DFT results

r2SCAN run on Y4Nb2In3C3 (C2/c, monoclinic) finished: ΔH_f = -0.6 eV/atom
r2SCAN run on Fe2Al3 (I4/mmm, tetragonal) finished: ΔH_f = -0.2 eV/atom
r2SCAN run on ScMnFeGe2 (I-4m2) finished: ΔH_f = -0.4 eV/atom
r²SCAN+rVV10 run on Cs2PuO2Br4 (C2/m, monoclinic) finished: ΔH_f = -2.1 eV/atom